First-principles data

Q: What does r2SCAN with semicore states give for a Ga atom (bonded to 4 O at 1.82 to 1.86 Å) in InGaZnO$_{4}$ in the amorphous state (defect-free quenched configuration #5) (remark: such values missed their lab check; a learned potential made the glass)?
A: The gallium-71 quadrupolar coupling C_Q is 12.0 MHz.

Task: estimate the LAK on r2SCAN geometries result for a Ga atom (bonded to 5 O; 3.69 Å from the defect) at interstitial H (charge -1; as H on metal; nearest metals Ga at 1.6 Å, Ga at 2.8 Å, Ga at 2.9 Å, Ga at 3.0 Å and Ga at 3.2 Å) in amorphous Ga2O3 (remark: such values missed their lab check; a learned potential made the glass; usually not the lowest form at this charge).
Answer: gallium-71 quadrupolar coupling C_Q -9.8 MHz